DFT results

A surface W atom (bonded to 10 W, and to 2 C of the adsorbate; 0.1 Å above the adsorbate-free surface's top heavy atom) beside intact adsorbed Ru(EtCp)2 on bare W(110) (coverage 0.88 per nm²) was studied in r²SCAN on r²SCAN+rVV10 geometries (remark: partly dissociated, with a bond stretched by over 18%), where its Bader effective charge of tungsten in the ground state equals 0.27 e and its final-state partial charge on W from Bader analysis, including the charge of the core hole equals -0.31 e.